Task: estimate the AM05 result for TaInS2 [P-6m2] (+1% axial strain in the [1-100] direction).
Answer: density of states within about 0.2 eV of the Fermi level 0.314 states/eV per atom and mean Fermi velocity 5.099 10⁵ m/s

Task: estimate the AM05 result for ordered Hf0.5Ti0.5NbN2 [Pmm2] (+1.5% equibiaxial strain in (001)).
Answer: density of states within about 0.2 eV of the Fermi level 0.429 states/eV per atom